BaAu2InSn (P4/nmm)
functional: HSE06 hybrid DFT
density of states within about 0.2 eV of the Fermi level: 0.428 states/eV per atom

Mn2As (F-43m)
functional: r2SCAN meta-GGA
density of states within about 0.2 eV of the Fermi level: 0.591 states/eV per atom
mean Fermi velocity: 3.851 10⁵ m/s
spin polarisation near the Fermi level: -43.98 %
largest spin moment on one atom: 3.492 μB
observed: Mn2As (phase not stated): ordered moment 3.5 μB (for Mn, site II, neutron diffraction)

RuNi2Cu2 (10-11) surface (R-3m), 8.8 Å thick film
functional: DFT-LDA
density of states within about 0.2 eV of the Fermi level: 1.187 states/eV per atom

Mn4GaAl (100) surface (Cmmm), 5.8 Å thick film
functional: r2SCAN meta-GGA
density of states within about 0.2 eV of the Fermi level: 0.486 states/eV per atom
largest spin moment on one atom: 3.719 μB

WMo2CrN4 (P-6m2), (11-20) surface, 5.6 Å film
functional: HSE03+SOC
remark: doubtful
density of states within about 0.2 eV of the Fermi level: 0.387 states/eV per atom

Hf2Pt3Pd (P4mm)
functional: r2SCAN+SOC
density of states within about 0.2 eV of the Fermi level: 0.569 states/eV per atom

La3Y2, slab cut parallel to the (10-11) plane, ~9 Å slab cut parallel to the {733} planes of the cubic parent structure
functional: r2SCAN meta-GGA
density of states within about 0.2 eV of the Fermi level: 1.514 states/eV per atom

Zr2S (P-3m1)
functional: r2SCAN meta-GGA
density of states within about 0.2 eV of the Fermi level: 0.357 states/eV per atom
mean Fermi velocity: 3.981 10⁵ m/s

BaNiSb (001) surface (P213), 10.2 Å thick film
functional: HSE06 hybrid DFT
density of states within about 0.2 eV of the Fermi level: 0.475 states/eV per atom

CoGaGe, slab cut parallel to the (110) plane, approximately 10 Å thick, indexed in the ordered unit cell, with Ni on the outermost Co sites
functional: DFT-LDA
density of states within about 0.2 eV of the Fermi level: 0.629 states/eV per atom

MgIr4, slab cut parallel to the (110) plane, approximately 13 Å thick, {210} in cubic notation, with platinum replacing the outermost iridium
functional: optB88-vdW
density of states within about 0.2 eV of the Fermi level: 0.983 states/eV per atom

LaAu, slab cut parallel to the (001) plane, ca. 9 Å thick, outermost gold exchanged for silver
functional: r2SCAN meta-GGA
density of states within about 0.2 eV of the Fermi level: 1.047 states/eV per atom

VPd (001) surface (P4/nmm), 11.9 Å thick film
functional: HSE06 hybrid DFT
remark: doubtful
density of states within about 0.2 eV of the Fermi level: 1.001 states/eV per atom

TiMn2Sb (110) surface (Fm-3m), 8.5 Å thick film
functional: BEEF-vdW
remark: doubtful
density of states within about 0.2 eV of the Fermi level: 0.766 states/eV per atom
spin polarisation near the Fermi level: -39.38 %
largest spin moment on one atom: 2.301 μB

Nb2IrS6 (C2/m)
functional: r2SCAN+D3(BJ)
density of states within about 0.2 eV of the Fermi level: 0.156 states/eV per atom

MoCu5 (P4/mmm), (110) surface, 3.6 Å film
functional: HSE12s
density of states within about 0.2 eV of the Fermi level: 0.422 states/eV per atom

SrNiSi (110) surface (P213), 8.8 Å thick film
functional: HSEsol
density of states within about 0.2 eV of the Fermi level: 0.326 states/eV per atom

La2Ni2GeSi (11-20) surface (P-6m2), 4.1 Å thick film
functional: DFT (PBEsol)
density of states within about 0.2 eV of the Fermi level: 1.429 states/eV per atom

LaTeSe2O (P4/nmm)
functional: DFT (PBEsol)
density of states within about 0.2 eV of the Fermi level: 0.154 states/eV per atom

YTe2, slab cut parallel to the (100) plane, slab thickness of about 11 Å
functional: HSEsol
remark: doubtful
density of states within about 0.2 eV of the Fermi level: 0.297 states/eV per atom

Rb2NbF2Br4 (C2/m)
functional: v2-sregTM
remark: doubtful: a missing or small moment may come from starting with too little spin, or none
density of states within about 0.2 eV of the Fermi level: 0.513 states/eV per atom

V2MoPd (110) surface (P4/mmm), 6.5 Å thick film
functional: DFT (PBEsol)
density of states within about 0.2 eV of the Fermi level: 1.014 states/eV per atom

Hf4NbC2N3 (110) surface (I4mm), 9.0 Å thick film
functional: r2SCAN+SOC
density of states within about 0.2 eV of the Fermi level: 0.262 states/eV per atom

Sc5PtNi4 (P4/mmm), (110) surface, 8.9 Å film
functional: r2SCAN meta-GGA
remark: doubtful
density of states within about 0.2 eV of the Fermi level: 0.653 states/eV per atom